Computed values

1. isolated Ga⁰–Lu⁰ atom pair, lowest electronic state found, head-on collision, by centre-of-mass energy: scalar-relativistic r2SCAN (remark: not checked against measurements) distance of closest approach at 1 eV 2.038 angstrom, distance of closest approach at 3 eV 1.902 angstrom, distance of closest approach at 10 eV 1.652 angstrom, distance of closest approach at 30 eV 1.387 angstrom, distance of closest approach at 100 eV 1.109 angstrom, distance of closest approach at 300 eV 0.874 angstrom
2. amorphous SiO2 with a methylated surface, used as a model of SiOCH, having 2.8 Si-CH3 and 1.4 OH per square nanometer, (diethylamino)trimethylsilane adsorbed, 1.45 nm² cell: rev-vdW-DF2//r2SCAN+rVV10 (remark: not checked against measurements; one patch of a glass that a learned potential made; the slab may have a lower form) ΔE_ads for the molecularly adsorbed state (negative = stable) -0.82 eV
3. isolated Ge⁰–Ag⁰ atom pair, lowest electronic state found, spin-unrestricted: scalar-relativistic r2SCAN net number of unpaired electrons at 0.3 Å 3, net number of unpaired electrons at 0.35 Å 1, net number of unpaired electrons at 0.4 Å 1, net number of unpaired electrons at 0.45 Å 1, net number of unpaired electrons at 0.5 Å 1, net number of unpaired electrons at 0.6 Å 1
4. β-Si3N4 (0001) surface with NH2 and NH densities of 6.0 and 6.0 nm⁻², respectively, reaction N-InMe2* + NH3 → N-InMe(NH2)* + CH4 (co-reactant's ligand exchange; following N-H* + InMe3 → N-InMe2* + CH4; the grafted In is bonded to one N and two NH2 of the surface), 1.50 nm² cell: RPBE//r2SCAN+rVV10 (remark: r2SCAN+rVV10 missed its lab check on barriers) barrier height referenced to the adsorbed state 1.43 eV, ΔE‡ measured from the infinitely separated reactants 1.35 eV, reverse activation energy from the adsorbed products 1.83 eV
5. dissociation of adsorbed H2 into 2 H adatoms on Ru(0001) at an acetylacetonate coverage of 2.5 nm⁻², 1.59 nm² cell, acac: acetylacetonate: rev-vdW-DF2 breaking H–H bond length in the transition state 1.05 angstrom, TS imaginary mode frequency with a frozen slab (absolute value) 519 cm⁻¹, net Bader charge of the adsorbate at the transition state -0.12 e, zero-point energy correction to the forward activation energy -0.06 eV
6. bare monoclinic HfO2(-111), Cl atom (bonded to 2 Hf of the surface) of reacted Cl2 (split into Cl (on O) and Cl (on Hf)), coverage 0.76 per nm²: r2SCAN+rVV10 (remark: other products may be lower) shortest Cl–Hf bond length to the surface 2.55 angstrom, longest Cl–Hf bond length to the surface 2.98 angstrom, height above the topmost non-hydrogen atom of the adsorbate-free surface 0.9 angstrom
7. TaC (space group Fm-3m, no. 225), F at a vacancy trap on the C sublattice, F next to 6 Ta and 12 C, including the vacancy's formation, F taken from HF with release of H2, removed C referred to the pure element: r2SCAN+rVV10 on rescaled r2SCAN geometries (remark: not checked against measurements) solution energy E_sol excluding zero-point energy 1.12 eV, energy of solution corrected for zero-point vibrations using r2SCAN frequencies 1.04 eV
8. α-Al2O3 (space group R-3c, no. 167), As interstitial (As_i), charge +3, no free-carrier scattering, 1e20 defects/cm³, averaged over directions: r2SCAN + T-matrix and Boltzmann transport (remark: this method missed its lab check on dopants that give free carriers; the defect's scattering is probably a little low) lattice thermal conductivity at room temperature with defect scattering from force-constant changes only (defect mass neglected) 28.3 W/(m·K)
9. gaseous ZrOF⁻, singlet, anion of: fluorooxozirconium: ωB97X-D3(BJ) ZPE correction 0.106 eV
10. amorphous GaZnO_x (Ga/Zn = 1/2), O atom (bonded to 2 Ga and 1 Zn; 3.92 Å from the defect) at interstitial H (charge +1; as a hydroxyl; nearest metals Ga at 2.4 Å, Zn at 2.5 Å, Zn at 2.5 Å, Zn at 2.6 Å and Zn at 2.8 Å): r²SCAN (remark: not checked against measurements; a learned potential made the glass; includes a lasting rearrangement of the glass; without the cell's charged background, about 0.2 eV higher per unit of positive charge; with the core hole its sign may differ) initial-state oxygen 1s core-electron binding energy minus its mean value in the film without defects -0.07 eV, initial-state O 1s core-level binding energy shift relative to the same atom in the defect-free structure 0.10 eV
11. shorted ferroelectric capacitor with P4mm PbTiO3(001) meeting the terminal Ru plane of RuAl(001) at both interfaces, 17 cation planes thick, ending in PbO, CsCl-type RuAl strained to fit the film, abrupt single-domain model: r2SCAN+rVV10 (remark: not checked against measurements; the electrode is strained by up to 8.0%) ratio of the out-of-plane polarization in the middle of the film to that of the bulk 104 %
12. reduced-density amorphous InGaZnO4 (ρ = 4.75 g cm⁻³), Ga atom (bonded to 4 O at 1.80 to 1.90 Å), defect-free, quenched sample 2: LAK on r2SCAN geometries (remark: such values missed their lab check; a learned potential made the glass) ⁷¹Ga quadrupolar coupling constant C_Q 20.1 MHz
13. thermal ALD of Mo on Mo(110) from Mo(C6H6)2, then O3, then H2, doses: 10 Pa for 2 s then 100 Pa for 10 s then 100 Pa for 10 s, with 5 s purges: a mean-field microkinetic model on rev-vdW-DF2 (worse than guessing on published processes) (remark: this model missed its lab check; the model has no sink for the precursor's carbon, so any that stays limits growth; saturation is unsure, as dense layers rebuild the surface; no growth of Mo, with solid MoO2 favoured; that may be false, as this functional puts deposition too far uphill; the lack of growth may be false, as a ligand can't leave in the model) net Mo gain per ALD cycle at a substrate temperature of 100 °C 0.00 atoms/nm², net Mo gain per ALD cycle at a substrate temperature of 200 °C 0.00 atoms/nm²
14. Si-substituted perovskite SrTiO3 (1 Si on Ti sites per 4 formula units), stress-free, space group P4/m, pseudocubic axes a ≤ b ≤ c: GGA-PBEsol (remark: the same calculation in PBEsol on the r2SCAN+rVV10 structure missed its lab check) high-frequency dielectric constant along a 5.77, high-frequency dielectric constant along b 5.77, optical dielectric constant along the c axis 5.72
15. polar orthorhombic (Pca21) HfO2 with Ta on 3.12% of the cation sites and N on 1.56% of the anion sites, stress-free, one quasi-random Hf31TaO63N cell, uniform polarization reversal with the polar and spacer layers swapping roles: r2SCAN+rVV10 (remark: not checked against measurements; another path to the same state is lower) activation barrier for ferroelectric switching 88.3 meV per formula unit
16. N-covered RuAl(110) at a coverage of 1.0 N atoms/nm², starting from the clean surface, reaction 1/2 N2(g) → N(surface), 1.00 nm² cell: RPBE//r2SCAN+rVV10 (remark: r2SCAN+rVV10 missed its lab check; r2SCAN+rVV10's magnetism here may be an artefact) mean energy of reaction for building up this coverage from zero -0.41 eV
17. TaCl5 adsorbed on the N-terminated (10-11) surface of ε-TaN: rev-vdW-DF2 (remark: this method missed its lab check on binding energies) ΔG of adsorption at 200 °C and a pressure of 10 Pa, harmonic adsorbate model -2.77 eV, ΔG of adsorption at 300 °C and a pressure of 10 Pa, harmonic adsorbate model -2.49 eV, ΔG of adsorption at 400 °C and a pressure of 10 Pa, harmonic adsorbate model -2.22 eV
18. gas-phase abstraction Cu(acac)2 + H → Cu(CH3C(O)CHC(CH2)O)(acac) + H2, acac: acetylacetonate: transition-state theory with Eckart tunneling on r2SCAN-D4//ωB97X-D3(BJ) (remark: not checked against measurements) decadic logarithm of the reaction rate constant in cm³ per molecule per second at 100 °C in the high-pressure limit -10.5, decadic logarithm of the reaction rate constant in cm³ per molecule per second at 200 °C in the high-pressure limit -10.4, decadic logarithm of the reaction rate constant in cm³ per molecule per second at 300 °C in the high-pressure limit -10.3, decadic logarithm of the reaction rate constant in cm³ per molecule per second at 400 °C in the high-pressure limit -10.2
19. monoclinic (P21/c) HfO2 with Ba on 3.12% of the cation sites and compensating vacancies on 1.56% of the O sites, clamped to the polar phase's (111) plane at +2% biaxial strain, in its own lowest orientation, one quasi-random Hf31BaO63 cell: r2SCAN+rVV10 (remark: not checked against measurements) energy relative to the polar orthorhombic Pca2_1 film -10.0 meV per formula unit
20. slab model of the monoclinic Hf0.5Zr0.5O2 (011) surface (P21/c, free-standing, 8 cation layers), Hf and Zr in alternate planes, with 4 H2O taken up on each face per 38 Å² cell: r2SCAN+rVV10 (remark: not checked against measurements; some molecules are loosely bound and turn easily; sensitive to the arrangement of H) distance between cation planes 7 and 8, counting from the side with the higher vacuum potential 1.578 angstrom
21. Ti2P (space group P-62m, no. 189), r2SCAN structure: HSE ballistic conductance per unit area across the (0001) plane 0.321 ×10¹⁵ S/m², ballistic conductance per unit area across the (10-10) plane 0.346 ×10¹⁵ S/m², ballistic conductance per unit area across the (11-20) plane 0.344 ×10¹⁵ S/m², ballistic conductance per unit area across the (10-11) plane 0.326 ×10¹⁵ S/m²
22. GaAs, As-on-Ga antisite defect (AsGa), net spin 0 μB at charge +2 and 1 μB at charge +1: r²SCAN (remark: such barriers missed their lab check, and real ones can be far lower) nonradiative electron capture barrier in the Marcus approximation, charge state +2 before capture 0.63 eV, hole capture barrier E_b (classical, CCD, initial charge state q = +1) 0.01 eV, Marcus barrier for hole capture in charge state +1 0.01 eV
23. zinc-blende-type AlN alloyed with In at a cation fraction of 16.7%, stress-free, one quasi-random Al40In8N48 cell: LDA (remark: not checked against measurements) E − E_wz 45.6 meV per formula unit
24. first transition state in the aqueous cleavage of the Si-O bond of Si(OSiH3)F2-OSiH3 (a cluster model of SiO2) by water (helped by NH4⁺), 3 further explicit waters, etchant at 1 mol/L, associative path; at this point: Si-O forms: ωB97M-V/SMD//B3LYP-D4 Wiberg index of the scissile Si–O bond to the leaving group 0.72, q_IAO(central Si) 2.00 e, IAO partial charge of the leaving oxygen atom -1.01 e, Si-O WBO (bond being formed) 0.22